DFT results

PBE0-D3(BJ) predicts that the gas-phase reaction Si(NMe2)3(OEt) → Si(NMe2)2(OEt) + NMe2 has a Si-N distance to the leaving ligand in the reactant of 1.718 Å, a total Wiberg-Mayer bond order to the leaving ligand of 0.82, a relaxed force constant of the bond that breaks of 420 N/m, a Bader charge on the leaving ligand in the reactant of -0.79 e and an electronic dissociation energy to unrelaxed fragments of 419 kJ/mol.
PBE0-D3(BJ) predicts that the gas-phase reaction Si(NEtMe)(OMe)3 → Si(OMe)3 + NEtMe has a Si-N distance to the leaving ligand in the reactant of 1.699 Å, a total Wiberg-Mayer bond order to the leaving ligand of 0.84, a relaxed force constant of the bond that breaks of 458 N/m, a Bader charge on the leaving ligand in the reactant of -0.77 e and an electronic dissociation energy to unrelaxed fragments of 433 kJ/mol.
PBE0-D3(BJ) gives the gas-phase reaction SiCl4(NH2Me) → SiCl4 + MeNH2 a Si-N distance to the leaving ligand in the reactant of 2.067 Å, a total Wiberg-Mayer bond order to the leaving ligand of 0.41, a relaxed force constant of the bond that breaks of 71 N/m, a Bader charge on the leaving ligand in the reactant of 0.06 e and an electronic dissociation energy to unrelaxed fragments of 142 kJ/mol.
PBE0-D3(BJ) predicts that the gas-phase reaction SiH3(NEtMe) → SiH3 + NEtMe has a Si-N distance to the leaving ligand in the reactant of 1.716 Å, a total Wiberg-Mayer bond order to the leaving ligand of 0.89, a relaxed force constant of the bond that breaks of 422 N/m, a Bader charge on the leaving ligand in the reactant of -0.77 e and an electronic dissociation energy to unrelaxed fragments of 380 kJ/mol.
PBE0-D3(BJ) gives the gas-phase reaction SiF3(NHEt) → SiF3 + NHEt a Si-N distance to the leaving ligand in the reactant of 1.669 Å, a total Wiberg-Mayer bond order to the leaving ligand of 0.91, a relaxed force constant of the bond that breaks of 524 N/m, a Bader charge on the leaving ligand in the reactant of -0.74 e and an electronic dissociation energy to unrelaxed fragments of 475 kJ/mol.